First-principles data

We ran LC-ωPBE-D3(BJ)/SMD//B3LYP-D4 on the aqueous-phase attack of the NH2O⁻ ion that cleaves the Si–N bond of Si(NHSiH3)3-NH2 (a cluster representing silicon nitride) (explicit solvation by 3 further H2O, 1 mol dm⁻³ etchant, by an associative mechanism) (remark: this method missed its lab check) and found that its free energy of adduct intermediate IM3 with respect to the isolated reactants at 25 °C is 31.1 kJ/mol, its ΔG(TS4) vs. separated reactants (Si–N cleavage, 25 °C) is 36.7 kJ/mol and its Gibbs free energy change from the separated reactants to the product complex at 25 °C is -20.9 kJ/mol.

We ran ωB97M-V/SMD//B3LYP-D4 on the aqueous cleavage of the Si-N bond of Si(NH2)2(OH)-NHSiH3 (a cluster model of silicon nitride) by NH2OH (by its O) (3 further explicit waters, etchant at 1 mol/L, associative path) (remark: this method missed its lab check) and found that its free energy of adduct intermediate IM3 with respect to the isolated reactants at 25 °C is 47.2 kJ/mol.

We ran ωB97M-V/SMD//B3LYP-D4 on the Si-N cleavage reaction in the SiN_x wet etch by aqueous HF (model cluster SiF3-NHSiH3) (1 further explicit water, etchant at 1 mol/L, associative path) (remark: this method missed its lab check) and found that its free energy of adduct intermediate IM3 with respect to the isolated reactants at 25 °C is -44.6 kJ/mol and its Gibbs free energy change from the separated reactants to the product complex at 25 °C is -63.0 kJ/mol.

We ran LC-ωPBE-D3(BJ)/SMD//B3LYP-D4 on the aqueous cleavage of the Si-N bond of Si(NHSiH3)3-NH2 (a cluster model of silicon nitride) by NH3 (3 further explicit waters, etchant at 1 mol/L, associative path) (remark: this method missed its lab check) and found that its free energy of adduct intermediate IM3 with respect to the isolated reactants at 25 °C is 56.0 kJ/mol, its ΔG(TS4) vs. separated reactants (Si–N cleavage, 25 °C) is 66.4 kJ/mol and its Gibbs free energy change from the separated reactants to the product complex at 25 °C is 11.9 kJ/mol.